Computed values

| Crystal | Case | Functional | Remark | Result |
|---|---|---|---|---|
| bare TiN(100) versus amorphous Al2O3 with 7.2 OH per nm² | initial uptake of MoOCl4 after the inhibitor acetic acid (100 Pa; a full layer wherever it stays), precursor at 10 Pa | transition-state theory on optB88-vdW//r2SCAN+rVV10 (no better than guessing on published processes) | r2SCAN+rVV10 missed its lab check on sticking probabilities; first steps on ideal surfaces, not a film's selectivity; one patch of a glass that a learned potential made; the limits are for a further step that takes 1 s or no time; the slab has a lower form; this approach missed its lab check on selectivity; uptake on TiN(100) is rough | lower limit of log10 of the uptake rate on TiN(100) over that on Al2O3 (250 °C) 15.3; upper limit of log10 of the uptake rate on TiN(100) over that on Al2O3 (250 °C) 21.3 |
| organosilicate glass (SiCOH) in porous form (methyl:Si = 2:3, cell formula Si<sub>27</sub>C<sub>18</sub>O<sub>45</sub>H<sub>54</sub>) | reaction Si-O + HF → Si-F + H-O of one molecule with one Si-O bond, pre-reaction complex at one representative 1.63 Å Si–O bond, attacked Si coordinated by 3 O and 1 C, leaving O by 2 Si, Si–O–Si angle 133° | r2SCAN+rVV10 | the glass is a bond-switching model | Bader charge of the attacked Si 3.14 e; Bader charge of the leaving O -1.63 e; Bader charge of the molecule's F -0.81 e; Bader charge of the transferred H 0.76 e |